Mo(110)/monoclinic HfO2(010)/Mo(110) with an excess of 5.6 O atoms nm⁻², Mo atom (bonded to 1 Si at 2.47 Å and 12 Mo at 2.62 to 3.15 Å; bonded to the added Si; 2.3 Å into the electrode from the electrode's outer plane) at Si on Mo's site (0.4 Å into the electrode from the electrode's outer plane) in a stack by DFT-r2SCAN (remark: one small model of the interface; includes a wider rearrangement of the stack) -> Bader charge of Mo (ground state) 0.01 e
Mo_i in amorphous MgAl2O4, charge state +3, ground-state site in each structural model, averaged over models by DFT-r2SCAN (remark: a learned potential made the glass) -> Bader charge of Mo 1.90 e, net spin moment 3 μB
uncovered (110) face of molybdenum, surface Mo atom (bonded to 10 Mo, and to O of the adsorbate; 0.1 Å above the adsorbate-free surface's top heavy atom; one of 3 alike) beside intact adsorbed Hf(OiPr)4, areal coverage of 0.65 per square nanometer by r2SCAN on r2SCAN+rVV10 geometries -> Bader charge of Mo (ground state) 0.26 e, Bader charge of Mo (with the core hole, counting its charge) -0.18 e, range of the initial-state Mo 3d5/2 shifts over the like atoms (highest less lowest) 0.18 eV
uncovered (111) face of copper, Mo atom (in Cl2MoO; bonded to O and 2 Cl, and to 4 Cu of the surface) of the adsorbed product of the step MoO2Cl2 → MoOCl2* + O*, areal coverage of 1.14 per square nanometer by r2SCAN on r2SCAN+rVV10 geometries (remark: not fully relaxed in its magnetic state; the product may have lower forms) -> Bader charge of Mo (ground state) 1.64 e, Bader charge of Mo (with the core hole, counting its charge) 1.23 e, adsorbate's gain of Bader electrons with the core hole (which overstates the charge transfer) 1.20
intermetallic Ni2Al3 in #164, Mo-on-Ni substitution (Mo_{Ni}) by DFT-r2SCAN -> Bader charge of Mo -3.10 e, magnetic moment of Mo 0 μB, relaxation volume 11.8 Å³, shortest Mo-Al distance 2.50 Å, shortest Mo-Ni distance 2.71 Å
RuSi in Pm-3m, added Mo atom, having taken the site of one Ru, which it pushed off by DFT-r2SCAN -> Bader charge of Mo 0.08 e, magnetic moment of Mo 0 μB, relaxation volume 29.5 Å³, shortest Mo-Si distance 2.51 Å, shortest Mo-Ru distance 2.97 Å
α-cristobalite SiO2(101) surface with 4.9 single silanol groups per nm², Mo atom (in a molecule with no bond to the surface; bonded to 4 N) of intact adsorbed Mo(NMe2)4, areal coverage of 0.61 per square nanometer by r2SCAN on r2SCAN+rVV10 geometries -> Bader charge of Mo (ground state) 1.81 e, Bader charge of Mo (with the core hole, counting its charge) 1.59 e, adsorbate's gain of Bader electrons with the core hole (which overstates the charge transfer) 0.07
bare (010) β-Ga2O3, Mo atom (in ClMoO2; bonded to 2 O and Cl, and to 2 O of the surface) of reacted MoO2Cl2 (split into ClMoO2 (on Ga and O) and Cl (on Ga)), areal coverage of 0.73 per square nanometer by r2SCAN on r2SCAN+rVV10 geometries (remark: the surface is metastable, as it has a lower form; other products may be lower) -> Bader charge of Mo (ground state) 2.66 e
one extra Mo atom in a BPSG network with three B and two P to every 14 Si, charge state +2, ground-state site in each structural model, averaged over models by DFT-r2SCAN (remark: the glass is a bond-switching model) -> Bader charge of Mo 1.54 e, net spin moment 4 μB
hydroxylated monoclinic HfO2(-111), with 2.3 terminal OH and 2.3 bridging OH per nm², Mo atom (bonded to 4 N, and to 2 O of the surface) of intact adsorbed Mo(NtBu)2(NMe2)2, coverage 0.57 per nm² by r2SCAN on r2SCAN+rVV10 geometries -> Bader charge of Mo (ground state) 2.29 e, Bader charge of Mo (with the core hole, counting its charge) 1.97 e, adsorbate's gain of Bader electrons with the core hole (which overstates the charge transfer) 0.23